Simulation summary

At the rev-vdW-DF2 level, the elementary step Rh(CH2CHCH2)(CO)2* + * → Rh(CH2CHCH2)(CO)* + CO* on Rh(211) shows a Rh–C distance in the transition state, breaking bond of 2.36 Å, a ν‡ (magnitude of the imaginary frequency, fixed slab) of 129 cm-1, a q_ads(TS), net Bader charge of -0.38 e and a ZPE correction to the forward barrier of -0.03 eV.